At the r2SCAN level, the (110) surface of CuZnBi [F-43m] (4.4 Å film) shows a surface energy γ of 0.29 J m-2.

According to HSE06, a (1 0 0)-oriented surface of Mg$_2$MnSe$_3$ (magnesium manganese selenide) [Imm2] (d$_{slab}$ = 4.2 Å) (remark: not the ground state) has a surface energy γ of 0.40 J m-2.

At the PET-OMat-S (machine-learned potential) level, a (0 1 0)-oriented surface of V$_2$HfMoO$_8$ (vanadium hafnium molybdenum oxide) [Cmm2] (d$_{slab}$ = 10.0 Å) shows a surface energy γ of 0.70 J m-2.

At the LDA level, the (1 1 0) SnRbCl$_2$I surface [P2$_1$/m] (d$_{slab}$ = 9.2 Å) (remark: doubtful: it includes the strain energy of another functional's geometry) shows a surface energy γ of 0.21 J m-2.